Calculated properties

1. RuO2/Ru(0001) with a disordered oxide layer carrying 3.8 OH per nm² (model native Ru oxide) vs a-SiO2 (4.1 OH nm⁻²), initial uptake of bis(cyclopentadienyl)cobalt with no inhibitor, precursor partial pressure 10 Pa: transition-state theory on rev-vdW-DF2//r²SCAN+rVV10 (no better than guessing on published processes) (remark: this method missed its lab check on sticking probabilities; first steps on ideal surfaces, not a film's selectivity; one patch of a glass that a learned potential made; the slab has a lower form; this approach missed its lab check on selectivity; uptake on oxidised Ru may be too high) log₁₀ of the uptake selectivity ratio, oxidized Ru over SiO2, at 150 °C 11.5, log₁₀ of the uptake selectivity ratio, oxidized Ru over SiO2, at 250 °C 9.1, log₁₀ of the uptake selectivity ratio, oxidized Ru over SiO2, at 350 °C 6.8